Computed values

We ran r²SCAN+rVV10 on the MgGa₂SnN₄ (111) surface (I-42m, tetragonal) (remark: may be polar) and found that its surface energy is 2.5 J/m^2.
When Li on Mg's site in MgC20N2F28 (P-1) is calculated with the study of a defect (r²SCAN+rVV10, along one configuration coordinate), the defect emission linewidth (FWHM) at room temperature is 0.44 eV and the defect electron-phonon coupling strength (Huang-Rhys S) is 3.8.